Calculated properties

ScPd2In2 in P-3m1, (0001) surface, 10.9 Å film
functional: WC
WF: 4.11 eV